At the PBEsol+SOC level, TiFeO3 [R3c] shows a magnetization M of 0.0 μB/atom. At the DFT-PBEsol level, monoclinic Na₂NiPd₂ [C2/m] shows a magnetization M of 0.1 μB/atom. According to r2SCAN+rVV10, CdI2-type VI₂ (+3% uniaxial strain along [1-100], other dimensions held) has a magnetization M of 1.0 μB/atom. At the HISS level, Mn3Pt [R-3m] (remark: doubtful: the cells may be in different spin or electronic states, so their differences needn't come from the stated change) shows a magnetization M of 3.0 μB/atom.